At the GFN1-xTB (tight binding) level, VN [P63/mmc] (started as NiAs type) shows an energy relative to the P63/mmc structure of -12.69 meV/atom.

At the PET-OMAD-S (machine-learned potential) level, rock-salt BN (remark: doubtful: it includes the strain energy of another functional's geometry) shows an energy relative to the P63/mmc structure of 1647 meV/atom.

At the LDA level, FeS [P-62c, no. 190] (remark: doubtful: it includes the strain energy of another functional's geometry) shows an energy relative to the P63/mmc structure of -15.98 meV/atom.

According to revPBE, CuSe [P4/nmm] (remark: doubtful: it includes the strain energy of another functional's geometry) has an energy relative to the P63/mmc structure of 68.62 meV/atom.

At the SevenNet-l3i5 (machine-learned potential) level, NbN [P6_3mc, no. 186] shows an energy relative to the P63/mmc structure of 337.8 meV/atom.

At the PBE+D4 level, rock-salt SrO [Fm-3m, no. 225] shows an energy relative to the P63/mmc structure of -90.81 meV/atom.

According to MS2, CrSb [Cmcm] (remark: doubtful: it includes the strain energy of another functional's geometry) has an energy relative to the P63/mmc structure of 0.52 meV/atom.

At the LDA level, TiZn2 [I4/mmm, no. 139] (remark: doubtful: it includes the strain energy of another functional's geometry) shows an energy relative to the P63/mmc structure of -8.20 meV/atom.

According to PET-OMat-S (machine-learned potential), GaTe [R3m, no. 160] (remark: doubtful: it includes the strain energy of another functional's geometry) has an energy relative to the P63/mmc structure of 0.49 meV/atom.

At the LDA level, rock-salt HfN [Fm-3m, no. 225] (remark: doubtful: it includes the strain energy of another functional's geometry) shows an energy relative to the P63/mmc structure of -29.26 meV/atom.

At the PBE+D3 level, BaCO3 [R32, no. 155] (remark: doubtful: it includes the strain energy of another functional's geometry) shows an energy relative to the P63/mmc structure of -37.68 meV/atom.

At the LDA level, V3Ga [Cmmm] (remark: doubtful: it includes the strain energy of another functional's geometry) shows an energy relative to the P63/mmc structure of 6.31 meV/atom.